DFT results

Formula & Space group & Functional & Result \\
\hline
CoHfF₆ & R3̄, no. 148 & harmonic phonons (r²SCAN+U, with PBEsol+U's Born charges) & lowest optical phonon at Γ (negative if imaginary) by r2SCAN+U 86 cm⁻¹; highest phonon at Γ without the LO shift by r2SCAN+U 651 cm⁻¹; lowest phonon among the waves that double the cell (negative if imaginary) by r2SCAN+U 43 cm⁻¹; most imaginary phonon (negative, or 0 if there is none) by r2SCAN+U 0 cm⁻¹; top of the phonon spectrum by r2SCAN+U 651 cm⁻¹; mean phonon frequency by r2SCAN+U 266 cm⁻¹ \\
CrMn₆C₃ & P6₃mc, no. 186 & PBE & volume 9.0 Å³/atom \\